First-principles data

- a-SiO$_2$ (4.1 OH/nm²), band of the Si-O stretch of OH bonded to Si (mixed with the bend of OH bonded to Si; motion of the slab's own bonds; the lower in wavenumber of 2 such; one mode per cell) at the reacting site before the step O-H* + (O)2MoCl3* → (O)3MoCl2* + HCl (earlier: MoCl5 binds at O-H and loses Cl as HCl, then the grafted group loses Cl as HCl to another O-H), in-plane cell area of 1.5 nm²: DFT-PBEsol (remark: not checked against measurements; one small patch, and a learned potential made the glass) IR intensity per cell with the field normal to the surface 4.2 km/mol
- (10$\bar{1}$0)-oriented β-Si$_3$N$_4$ with 4.5 NH$_2$ and 4.5 NH surface species per nm², band of the N-H stretch of hydrogen-bonded NH bonded to Hf and Si (one mode per cell) at the reacting site after the step N-H* + HfCl4 → N-HfCl3* + HCl, in-plane cell area of 1.3 nm²: rev-vdW-DF2 (remark: not checked against measurements; the product may have lower forms) IR intensity per cell with the field normal to the surface 0.7 km/mol
- adsorbate-free Ir(111), band of the symmetric C-H stretch of CH2 bonded to C and Ir (one mode per cell) at the reacting site after the step Pt(MeCp)Me3 → C9H15Pt* + H* (Pt(MeCp)Me3 dissociates at a C-H bond of the ring's methyl), in-plane cell area of 1.0 nm²: DFT-PBEsol (remark: not checked against measurements; the product may have lower forms) IR intensity per cell with the field normal to the surface 0.7 km/mol
- aminated monoclinic HfO$_2$(001) covered with bridging NH$_2$ (3.8 per nm²) and bridging OH (3.8 per nm²), band of the wag of NH2 bonded to two Hf (mixed with the twist of NH2 bonded to two Hf; one mode per cell) at the reacting site before the step N-H* + SiMe3(NMe2) → N-SiMe3* + HNMe2, in-plane cell area of 1.1 nm²: DFT-PBEsol (remark: not checked against measurements; rough, from few k-points) in-plane IR intensity per cell (x + y) 310 km/mol
- hydroxylated α-Al$_2$O$_3$(0001) slab bearing 15.3 bridging OH per square nanometer of surface, band of the symmetric Hf-O stretch of O bonded to two Al and Hf (mixed with the skeletal bend at Al bonded to six O; symmetric Al-O stretch of O bonded to two Al and Hf; one mode per cell) at the reacting site after the step O-H* + (O)2HfCl2* → (O)3HfCl* + HCl (earlier: HfCl4 binds at O-H and loses Cl as HCl, then the grafted group loses Cl as HCl to another O-H), in-plane cell area of 1.4 nm²: r2SCAN+rVV10 (remark: not checked against measurements; the product may have lower forms) IR intensity per cell with the field normal to the surface 170 km/mol
- adsorbate-free Mo(110), band of the antisymmetric deformation of CH3 bonded to three Mo (the higher in wavenumber of 2 such; one mode per cell) at the reacting site after the step Pt(MeCp)Me3 → Pt(MeCp)Me2* + Me*, in-plane cell area of 1.1 nm²: DFT-PBEsol (remark: not checked against measurements; other bonds also changed, which the equation doesn't show; the product may have lower forms) IR intensity per cell with the field normal to the surface 0.0 km/mol
- amorphous InGaZnO4 with 6.9 OH per nm², band of the antisymmetric Al-C stretch of CH3 bonded to Al (mixed with the skeletal bend at Al bonded to two C and two O; one mode per cell) at the reacting site before the step O-H* + O-AlMe2* → (O)2AlMe* + CH4 (earlier: AlMe3 monomer binds at O-H and loses Me as CH4), 1.2 nm² cell: rev-vdW-DF2 (remark: not checked against measurements; one small patch, and a learned potential made the glass) IR intensity per cell with the field normal to the surface 1.6 km/mol
- Si(100)-(2×1), with one NH2 and one H on each dimer, and every NH2 on the same side of the row, band of the wag of NH2 bonded to Si (4 modes per cell), 1.2 nm² cell: DFT-PBEsol (remark: not checked against measurements; rough, from few k-points) in-plane IR intensity per cell (x + y) 910 km/mol
- adsorbate-free Ru(0001), band of the antisymmetric Ti-Cl stretch of Cl bonded to Ru and Ti (one mode per cell) at the reacting site after the step TiCl3* → TiCl2* + Cl* (earlier: TiCl4 dissociates at its bond to Cl), in-plane cell area of 1.0 nm²: DFT-PBEsol (remark: not checked against measurements; the product may have lower forms) IR intensity per cell with the field normal to the surface 0.0 km/mol
- saturated GaN(10$\bar{1}$0) with one Ga–OH bond per topmost Ga and one N–H bond per topmost N, band of the antisymmetric Ga-N stretch of NH bonded to three Ga (mixed with the Ga-O stretch of OH bonded to Ga; 11 modes per cell), in-plane cell area of 1.0 nm²: DFT-PBEsol (remark: not checked against measurements; less sure, as it couples to atoms that were held) IR intensity per cell with the field normal to the surface 0.7 km/mol
- bare Ge(100), with buckled dimers (p(2×2)), band of the antisymmetric deformation of CH3 bonded to C (mixed with the antisymmetric deformation of CH3 bonded to N; scissor of CH2 bonded to C and N; 9 modes per cell) at the reacting site after the step Hf(NEtMe)4 → Hf(NEtMe)3* + NEtMe*, 1.3 nm² cell: DFT-PBEsol (remark: not checked against measurements; another conformer than in r2SCAN+rVV10; the product may have lower forms; rough, from few k-points) in-plane IR intensity per cell (x + y) 370 km/mol